DFT results

a calculation of effective masses (r2SCAN on HSE06's structure, without spin-orbit coupling) predicts that BaCu2SiS4 in P3121 has an energy separation between the CBM and the opposite-spin conduction band edge of 0.00 eV, a splitting between the lowest and next conduction bands at the conduction band minimum of 0.18 eV, a smallest separation ΔE<sub>min</sub> to the next band for near-edge hole states of 0.00 eV, an effective hole mass m<sub>h</sub>* along the direction of smallest mass of 1.53 m_0, a highest hole effective mass in any crystal direction of 7.34 m_0 and a magnitude of the exchange splitting of the valence band edge of 0.00 eV.

r2SCAN predicts that monoclinic Mg<sub>4</sub>ZnSe<sub>5</sub>(100) in P2<sub>1</sub> has an E<sub>vac</sub> − E<sub>VBM</sub> of 6.5 eV.